{"formula": "Cd5HgS2Te4", "sg": "P3m1", "xc": "DFT-HSE06", "calculated band gap [eV]": 0.78}